Calculated properties

r2SCAN predicts that a neutral Hf vacancy in HfZrTaSi6 (P2) (36-atom cell, from the pure elements) has a defect formation energy of 4.47 eV. PBEsol gives Ti2Nb5Mo (I4/mmm) an average volume per atom of 16.9 A^3/atom. LDA gives the (100) surface plane of TaW4 intermetallic (I4/m, #87) (7.1 Å thick film) (remark: doubtful: it includes the strain energy of another functional's geometry) a surface energy of 4.23 J/m². HSE06 gives the (100) surface plane of Nb6WPd intermetallic (I4/mmm, #139) (11.4 Å thick film) (remark: doubtful: it includes the strain energy of another functional's geometry) a surface energy of 2.50 J/m². GAM gives RuIr intermetallic (P-6m2, #187) an electronic density of states near the Fermi level (within about 0.2 eV) of 0.972 states/eV per atom. mBEEF gives the (10-11) surface plane of Mo6Cr7 intermetallic (R-3m, #166) (4.1 Å thick film) (remark: doubtful: it includes the strain energy of another functional's geometry) a surface energy of 2.87 J/m². PET-OMat-S (machine-learned potential) gives the (110) surface plane of gold tin indium selenide (AuSnInSe3) (Cmcm, #63) (11.5 Å thick film) a surface energy of 0.22 J/m². r2SCAN predicts that the (110) surface plane of VMnFeGa intermetallic (F-43m, #216) (6.0 Å thick film) (remark: doubtful) has a surface energy of 1.72 J/m². r2SCAN gives a neutral Si interstitial in scandium nickel silicide (ScNi2Si) (P6_3/mmc, #194) (pure-element reservoirs, 32-atom supercell) a defect formation energy of 0.05 eV. r2SCAN predicts that the (100) surface plane of barium zinc germanide (BaZnGe3) (I4mm, #107) (9.4 Å thick film) has a work function φ of 3.59 eV. optB88-vdW gives titanium niobium telluride (Ti2NbTe6) (C2/m, #12) an electronic density of states near the Fermi level (within about 0.4 eV) of 0.609 states/eV per atom. PBEsol gives K2Li3AgV2O8 (P-4, #81) a formation energy referenced to the I-42m phases of KAg2VO4 and KLi2VO4 of -3.485 meV per atom.